trigonal YSc₃Fe₆Si₂ (space group P3m1) | r2SCAN | volume 15 Å³ per atom
monoclinic Fe₅N (space group C2/m) | r2SCAN | volume 11 Å³ per atom
orthorhombic Cu₃MoO₃ (space group Pmma) | r2SCAN | volume 13 Å³ per atom
monoclinic V₄Mn₂C₅ (space group C2/m) | r2SCAN | volume 10 Å³ per atom